1. CeMnSi2 (Cmcm), (010) surface, ending in Si over Ce: r²SCAN workfunction 4.61 eV
2. BiPdTe (P213), (111) surface, ending in half a plane of Te over Bi: r2SCAN+rVV10 workfunction 4.84 eV
3. Y4PdAg2Ga (R-3m), (0001) surface, ending in Y over Pd: r²SCAN workfunction 2.59 eV
4. cubic double perovskite Ba₂CaOsO₆(111) surface, outermost layer Ba, subsurface 3 O: r²SCAN workfunction 3.32 eV
5. CoAl₆Si₂(11-20) surface (P-62m), outermost layer Al, subsurface 2 Al: r²SCAN workfunction 4.75 eV
6. ZrCr₅P₃(001) surface (P2₁/m), outermost layer Zr, subsurface Cr: r²SCAN workfunction 2.94 eV
7. ZrTi2Al4 (I4/mmm), (100) surface, ending in 2 Al over ZrTi2: r²SCAN workfunction 4.49 eV
8. BaTl₂(0001) surface (P6₃/mmc), outermost layer Ba, subsurface Tl: r²SCAN workfunction 1.95 eV